Simulation summary

Calculations on ordered Hf0.75Zr0.25Se2 (space group P-3m1, no. 164) with HSE yield a theoretical band-gap energy of 1.03 eV.